Calculated properties

orthorhombic Bi2AgAu2Ni3 (Amm2, orthorhombic) was studied in OFR2 (remark: doubtful: it includes the strain energy of another functional's geometry), where its E_form equals 0.23 eV atom⁻¹.
Within HSE06, cubic IrSr2 (Fm-3m, cubic) is found to have an E_form of -0.03 eV atom⁻¹.
Within SevenNet-0 (machine-learned potential), tetragonal Ti2Sr2As2OF2 (I4/mmm, tetragonal) is found to have an E_form of -2.40 eV atom⁻¹.
Ti2PtAl3 (P63/mmc) was studied in MACE-MPA-0 (machine-learned potential), where its E_form equals -0.71 eV atom⁻¹.
Within PBEsol, rhombohedral CdSbP (R3m, rhombohedral) is found to have an E_form of 0.14 eV atom⁻¹.
SrEuHg4Sn4 (P4mm) was studied in SevenNet-l3i5 (machine-learned potential), where its E_form equals -0.31 eV atom⁻¹.
Within PBEsol, SrRuCuZn (R3m) is found to have an E_form of 0.09 eV atom⁻¹.
tetragonal Cu5Pt3 (I-4m2, tetragonal) was studied in HSE06 (remark: doubtful: it includes the strain energy of another functional's geometry), where its E_form equals -0.18 eV atom⁻¹.
rhombohedral AuIn4Sb5 (R-3m, rhombohedral) was studied in PET-MAD-S 1.6 (machine-learned potential), where its E_form equals -0.03 eV atom⁻¹.
Within r2SCAN, rhombohedral Al3La4 (R-3, rhombohedral) is found to have an E_form of -0.32 eV atom⁻¹.
Within RPA@r²SCAN, tetragonal AlNb2 (I4/mmm, tetragonal) is found to have an E_form of -0.19 eV atom⁻¹.
tetragonal ZrNb4C4 (I4/m, tetragonal) was studied in r2SCAN, where its E_form equals -0.78 eV atom⁻¹.
Within LDA, tetragonal In3Pu (P4/mmm, tetragonal) (remark: not the ground state; doubtful: it includes the strain energy of another functional's geometry) is found to have an E_form of -0.25 eV atom⁻¹.
Within PBEsol, monoclinic CdBa5 (C2/m, monoclinic) is found to have an E_form of -0.09 eV atom⁻¹.
Within PET-OMat-S (machine-learned potential), hexagonal AlBN2 (P-6m2, hexagonal) (remark: doubtful: it includes the strain energy of another functional's geometry) is found to have an E_form of -0.46 eV atom⁻¹.
Within optPBE-vdW, Cd2SnO4 (Pbam) is found to have an E_form of -1.50 eV atom⁻¹.
Within PET-OMat-S (machine-learned potential), SrMgZnSi2 (I-4) is found to have an E_form of -0.32 eV atom⁻¹.
Within MACE-MPA-0+D3(BJ) (machine-learned potential), BaLa2Nb2O9 (I4/mmm) is found to have an E_form of -3.21 eV atom⁻¹.
cubic Ag7LaO12 (Im-3, cubic) was studied in SevenNet-l3i5 (machine-learned potential), where its E_form equals -0.37 eV atom⁻¹.
Within PBEsol, CoGa2O6 (Pnnm) is found to have an E_form of -1.23 eV atom⁻¹.
MgMn2Al5 (I4/mmm) was studied in LDA (remark: doubtful: it includes the strain energy of another functional's geometry), where its E_form equals -0.06 eV atom⁻¹.
Within r2SCAN, triclinic C18H16N2S4 (P-1, triclinic) (remark: doubtful: it includes the strain energy of another functional's geometry) is found to have an E_form of -0.01 eV atom⁻¹.
RhPd4Zn5 (P4/mmm) was studied in vdW-DF2, where its E_form equals -0.45 eV atom⁻¹.
Within PBEsol, orthorhombic Au5Cr3 (Cmmm, orthorhombic) (remark: not the ground state) is found to have an E_form of 0.24 eV atom⁻¹.